crystal; symmetry; case; method; elastic strain energy [meV atom⁻¹]; average in-plane stress (tensile positive) [GPa]
orthorhombic niobium vanadium oxide NbVO5; Pmn21, #31; +1.6% equibiaxial strain in (001); PBEsol; 3.406; 2.533
In6As5N; P31m; -1% biaxial strain in the (10-10) plane; GFN1-xTB (tight binding); 1.178; -0.744
rock-salt SrO; Fm-3m; -0.8% biaxial strain in the (001) plane; r2SCAN+D3(BJ)-ATM; 1.502; -1.805
rhombohedral In5Ga2P5As2; R3m, #160; +0.75% equibiaxial strain in (0001); r2SCAN+D3(BJ)-ATM; 1.270; 1.089